First-principles data

[r2SCAN+rVV10//rev-vdW-DF2] reaction Ni(PF3)4(g) + 1/2 [Al(N(CH3)2)3]2(g) → NiAl(s) + 4 PF3(g) + 3 CH3NCH2(g) + 3/2 H2(g) (remark: this method missed its lab check, putting depositions too far uphill): Gibbs free energy of reaction at 300 °C and 1 bar partial pressure of each gas = -0.11 eV
[optB88-vdW//rev-vdW-DF2] reaction 1/2 [RhCl(PF3)2]2(g) + 1/2 H2O(g) → Rh(s) + 2 PF3(g) + 1/4 O2(g) + HCl(g) (remark: this method missed its lab check, putting depositions too far uphill): Gibbs free energy of reaction at 300 °C and 1 bar partial pressure of each gas = 0.06 eV